{"compound": "MgZn2SSe2", "space_group": "No. 156", "system": "(11-20)-oriented surface, 4.0 Å slab", "method": "HSE06", "calculated E_gap [eV]": 3.64}
{"compound": "Na2Al2SSe3", "space_group": "No. 5", "method": "rev-vdW-DF2", "calculated widest gap in the density of states around E_F [eV]": 2.777, "calculated HOMO-LUMO gap [eV]": 2.777}
{"compound": "cinnabar-type CdTe", "space_group": "P3121", "method": "B1WC", "calculated widest gap in the density of states around E_F [eV]": 0.796, "calculated HOMO-LUMO gap [eV]": 0.796, "expt.": "CdTe (zincblende, F-43m): band gap = 1.43 eV (298 K)"}
{"compound": "Ca3MnCo2Ru3P6", "space_group": "No. 22", "method": "SOGGA11", "remark": "doubtful: it includes the strain energy of another functional's geometry", "energy relative to the composition-weighted average of CaMnRuP2 and CaCoRuP2 in their I-4m2 forms [meV/atom]": -16.47}
{"compound": "Cu5Si", "space_group": "No. 8", "system": "neutral silicon-on-copper antisite (site 3 of 5), Cu-rich case, periodic cell with 36 atoms", "method": "r2SCAN+D3(BJ)", "defect formation energy [eV]": 0.41}
{"compound": "RbMgSb", "space_group": "No. 129", "system": "(100)-oriented surface, 21.8 Å slab", "method": "HSEsol+SOC", "remark": "doubtful: it includes the strain energy of another functional's geometry", "surface energy γ [J/m2]": 0.44}
{"compound": "Ta2Nb4CN5", "space_group": "No. 12", "system": "neutral niobium monovacancy (next to 6 N), 36-atom supercell, referenced to the pure elements", "method": "r2SCAN", "defect formation energy [eV]": 2.16}
{"compound": "Rb2TiBr4I2", "space_group": "No. 12", "system": "(001)-oriented surface, 12.4 Å slab", "method": "LDA", "calculated E_gap [eV]": 1.18}
{"compound": "ZrTeHI", "space_group": "No. 160", "system": "two-dimensional structure, number of layers: 4", "method": "LDA", "remark": "doubtful", "E_vac − E_F [eV]": 3.14}
{"compound": "Co5PdNi6", "space_group": "Cmmm", "system": "(010) surface, 10.4 Å film", "method": "r2SCAN", "surface energy γ [J/m2]": 2.52}
{"compound": "ordered Ga0.6Al0.4As", "space_group": "No. 119", "method": "r2SCAN", "V/N [Å³/atom]": 22.8}
{"compound": "Rb2PdAgF6", "space_group": "No. 139", "system": "neutral fluorine monovacancy (site 1 of 2), 30-atom supercell, referenced to the pure elements", "method": "WC", "remark": "doubtful: it includes the strain energy of another functional's geometry", "defect formation energy [eV]": 2.96}
{"compound": "Cd2Zn2S3Te", "space_group": "No. 160", "system": "(11-20)-oriented surface, 10.1 Å slab", "method": "N12-SX", "calculated lowest direct bandgap [eV]": 2.206}
{"compound": "HfTa4Ir5", "space_group": "No. 123", "system": "(110)-oriented surface, 8.1 Å slab", "method": "r2SCAN", "surface energy γ [J/m2]": 2.83}
{"compound": "Sr3MnN3", "space_group": "No. 176", "method": "HSE06", "density of electronic states g(E) within roughly 0.4 eV on either side of the Fermi level [states/eV per atom]": 0.241, "spin polarization ratio near the Fermi energy [%]": 95.86, "max. atomic spin moment m_s [μ_B]": 1.557}
{"compound": "Fe13Ge3", "space_group": "No. 221", "method": "PBEsol+DMFT", "largest local d moment surviving at long times in the paramagnet [μ_B]": 2.424, "instantaneous d-shell moment (maximum over sites) [μ_B]": 2.655}